tetragonal Ta2N3 [P-4m2, no. 115], element: N, at: M | PBEsol, harmonic | lowest optical phonon at Γ (negative if imaginary) by PBEsol 129 cm⁻¹ | highest phonon at Γ without the LO shift by PBEsol 786 cm⁻¹ | lowest phonon among the waves that double the cell (negative if imaginary) by PBEsol 80 cm⁻¹ | most imaginary phonon (negative, or 0 if there is none) by PBEsol 0 cm⁻¹ | top of the phonon spectrum by PBEsol 809 cm⁻¹ | mean phonon frequency by PBEsol 418 cm⁻¹
hexagonal BaB2C6 [P6/mmm, no. 191] | PBEsol, harmonic | lowest optical phonon at Γ (negative if imaginary) by PBEsol 68 cm⁻¹ | highest phonon at Γ without the LO shift by PBEsol 1372 cm⁻¹ | lowest phonon among the waves that double the cell (negative if imaginary) by PBEsol 28 cm⁻¹ | most imaginary phonon (negative, or 0 if there is none) by PBEsol 0 cm⁻¹ | top of the phonon spectrum by PBEsol 1398 cm⁻¹ | mean phonon frequency by PBEsol 741 cm⁻¹
orthorhombic CuAgTl2S2 [Pccm, no. 49], element: Cu | PBEsol, harmonic | lowest optical phonon at Γ (negative if imaginary) by PBEsol 34 cm⁻¹ | highest phonon at Γ without the LO shift by PBEsol 247 cm⁻¹ | lowest phonon among the waves that double the cell (negative if imaginary) by PBEsol 10 cm⁻¹ | most imaginary phonon (negative, or 0 if there is none) by PBEsol 0 cm⁻¹ | top of the phonon spectrum by PBEsol 247 cm⁻¹ | mean phonon frequency by PBEsol 102 cm⁻¹
monoclinic CoNiLi2O4 [P2/m, no. 10] | PBEsol, harmonic | lowest optical phonon at Γ (negative if imaginary) by PBEsol 186 cm⁻¹ | highest phonon at Γ without the LO shift by PBEsol 569 cm⁻¹ | lowest phonon among the waves that double the cell (negative if imaginary) by PBEsol 82 cm⁻¹ | most imaginary phonon (negative, or 0 if there is none) by PBEsol 0 cm⁻¹ | top of the phonon spectrum by PBEsol 599 cm⁻¹ | mean phonon frequency by PBEsol 378 cm⁻¹